{"compound": "chalcopyrite AgAlSe2", "system": "Na_{Al}, Na doping level: 25%", "method": "r²SCAN", "a-axis length [Å]": 5.939, "c lattice constant [Å]": 11.65, "average distance from the impurity site to the 4 nearest atoms [Å]": 2.766, "change in average atomic volume [%]": 4.299}
{"compound": "palmierite-type Ba3Nb2O8", "space_group": "R-3m", "system": "Zr substituting for Ba (4-fold site), 1 in 6", "method": "r²SCAN", "a-axis length [Å]": 6.036, "c lattice constant [Å]": 20.58, "average distance from the impurity site to the 4 nearest atoms [Å]": 2.177, "change in average atomic volume [%]": -4.484}
{"compound": "TaV5W6", "system": "(001) surface slab, approximately 13 Å thick, {110} in cubic notation", "method": "GGA-PBEsol", "a-axis length [Å]": 4.356, "unit-cell edge length b [Å]": 6.161, "average nearest-neighbor distance ⟨dNN⟩ [Å]": 2.615, "thickness d from the bottommost to the topmost atom [Å]": 10.87}
{"compound": "Ag2CuAsSe4", "space_group": "No. 82", "system": "P_{As}, 1 out of 5", "method": "r²SCAN", "a-axis length [Å]": 5.967, "c lattice constant [Å]": 10.85, "average distance from the impurity site to the 4 nearest atoms [Å]": 2.259, "change in average atomic volume [%]": -0.844}
{"compound": "Pb3SnS2Se2", "space_group": "No. 2", "method": "r²SCAN", "a-axis length [Å]": 9.549, "unit-cell edge length b [Å]": 9.554, "c lattice constant [Å]": 11.30}
{"compound": "Ag2HgSnSe2Te2", "space_group": "No. 5", "system": "Au_{Ag}, 1 out of 8", "method": "r²SCAN", "a-axis length [Å]": 13.99, "unit-cell edge length b [Å]": 6.271, "c lattice constant [Å]": 6.224, "average distance from the impurity site to the 4 nearest atoms [Å]": 2.729, "change in average atomic volume [%]": -0.403}
{"compound": "PbO2", "space_group": "No. 62", "system": "S_{O} (4-fold site), S doping level: 6.25%", "method": "r²SCAN", "a-axis length [Å]": 9.004, "unit-cell edge length b [Å]": 3.453, "c lattice constant [Å]": 5.686, "average distance from the impurity site to the 4 nearest atoms [Å]": 2.620, "change in average atomic volume [%]": 9.822}
{"compound": "MgCd2Zn3Te6", "space_group": "No. 25", "system": "Cl_{Te} (site 3 of 6), 1 out of 12", "method": "r²SCAN", "a-axis length [Å]": 4.477, "unit-cell edge length b [Å]": 4.512, "c lattice constant [Å]": 18.90, "average distance from the impurity site to the 4 nearest atoms [Å]": 2.861, "change in average atomic volume [%]": 0.767}
{"compound": "La2Sc2Bi2P", "space_group": "No. 139", "method": "r²SCAN", "a-axis length [Å]": 4.894, "c lattice constant [Å]": 16.86, "calculated density [g/cc]": 6.715, "average nearest-neighbor distance ⟨dNN⟩ [Å]": 2.800, "separation of the closest pair of atoms [Å]": 2.447}
{"compound": "WPt9Cu2", "space_group": "P4/mmm", "system": "Ni substituting for Cu, 1 in 8", "method": "r²SCAN", "a-axis length [Å]": 3.897, "c lattice constant [Å]": 11.62, "average distance from the impurity site to the 12 nearest atoms [Å]": 2.747, "change in average atomic volume [%]": -0.006}
{"compound": "La12Sc6CoPt11", "space_group": "No. 38", "method": "r²SCAN", "a-axis length [Å]": 12.56, "unit-cell edge length b [Å]": 10.93, "c lattice constant [Å]": 10.79}
{"compound": "ScTiMn4", "space_group": "No. 216", "system": "Ta_{Sc}, 1 out of 4", "method": "r²SCAN", "remark": "doubtful", "a-axis length [Å]": 6.863, "average distance from the impurity site to the 16 nearest atoms [Å]": 2.859, "change in average atomic volume [%]": -0.569}